Task: estimate the GGA-PBE result for ordered W0.5Mo0.5N (P3m1, trigonal) (applied [11-20]–[1-100] shear of +3.6%).
Answer: theoretical E_gap 0.0 eV

Q: What does PBE+D3 give for MgCuPI (P4/mmm, tetragonal)?
A: The theoretical E_gap is 0.0 eV.

Q: What does GGA-PBE give for AgAlSeS (I212121)?
A: The theoretical E_gap is 1.5 eV.

Q: What does HSE06+D3(BJ) give for Cu2InGaO4 (P-3m1) (+1.5% uniaxial strain along [0001])?
A: The theoretical E_gap is 1.8 eV.

Q: What does HSE06 give for FeAsS (P21/c) (+2% biaxial strain in the (100) plane)?
A: The theoretical E_gap is 1.4 eV.
Experimentally, unstrained FeAsS (P21/c) has a band gap of 0.78 eV.

Task: estimate the revTPSS result for Y3AlO6 (yttrium aluminum oxide) (Cm, monoclinic).
Answer: theoretical E_gap 3.9 eV

Task: estimate the PBE0 result for ScGe2SbTe5 (P3m1).
Answer: theoretical E_gap 1.3 eV

Q: What does HSE06@PBE give for ordered InGa0.5Al0.5S3 (P-6m2, hexagonal)?
A: The theoretical E_gap is 1.3 eV.

Q: What does GGA-PBE give for Ta2NbN3 (tantalum niobium nitride) (Amm2, orthorhombic)?
A: The theoretical E_gap is 0.0 eV.

Task: estimate the HSE06@PBE result for Be3CdO4 (Pm) (+1.5% biaxial strain in the (001) plane) (remark: doubtful: the step to a band edge, which was taken from another method's bands, may not hold here).
Answer: theoretical E_gap 3.4 eV

Q: What does GGA-PBE give for TiSn2S3Se3 (P3m1, trigonal) (at 0.5 gigapascals)?
A: The theoretical E_gap is 0.0 eV.

Q: What does MS2 give for SrHf7 intermetallic (Pmm2, orthorhombic)?
A: The theoretical E_gap is 0.0 eV.

Task: estimate the GGA-PBE result for willemite-II silicon nitride (+1.5% uniaxial strain parallel to [001]).
Answer: theoretical E_gap 4.0 eV
Experimentally, unstrained Si3N4 (amorphous) has a band gap of 5.0 eV (approximate value).

Task: estimate the HSE06@PBE result for a sheet of Zn2NBr (-2% biaxial strain in its plane).
Answer: theoretical E_gap 1.8 eV

Q: What does GGA-PBE give for ordered NiGe0.5Si0.5 (Pmc21, orthorhombic) (applied [010]–[001] shear of +2.25%)?
A: The theoretical E_gap is 0.0 eV.

Q: What does MS2 give for Ba3Mg2Hf3Sb10 (Amm2)?
A: The theoretical E_gap is 0.0 eV.

Q: What does HSE03 give for ordered LuGa0.5Al0.5O3 (R3, rhombohedral)?
A: The theoretical E_gap is 5.2 eV.

Q: What does GGA-PBE give for ordered Cd0.75Zn0.25S0.5Se0.5 (Pm, monoclinic) ([010] axis strained by +1.5%, remaining dimensions unchanged)?
A: The theoretical E_gap is 0.6 eV.

Task: estimate the HSEsol result for GeSiO4 (P-421m).
Answer: theoretical E_gap 4.5 eV

Task: estimate the optB88-vdW result for ordered Al1.5Ga1.5N2P (Amm2, orthorhombic).
Answer: theoretical E_gap 0.0 eV

Task: estimate the GGA-PBE result for CoNi3Si4 (cobalt nickel silicide) (Pm, monoclinic) ([010] axis strained by +3%, remaining dimensions unchanged).
Answer: theoretical E_gap 0.0 eV

Q: What does PBE0 give for HfZrO4 (P-4m2) (+1% biaxial strain in the (110) plane)?
A: The theoretical E_gap is 6.6 eV.

Task: estimate the GGA-PBE result for CaRe2PAs (P3m1, trigonal) (at 4 gigapascals).
Answer: theoretical E_gap 0.0 eV

Q: What does PBE0 give for ZrSiC2 (P63mc, hexagonal)?
A: The theoretical E_gap is 2.2 eV.